Computed values

| Compound | Symmetry | Method | Result |
|---|---|---|---|
| ScNi4Ga | F-43m | r²SCAN | stiffness coefficient c$_{11}$ 233 GPa; stiffness coefficient c$_{12}$ 140 GPa; stiffness coefficient c$_{44}$ 74.7 GPa |
| Sc$_{2}$Si$_{9}$B$_{36}$C | Cm | r²SCAN | stiffness coefficient c$_{46}$ 10.3 GPa |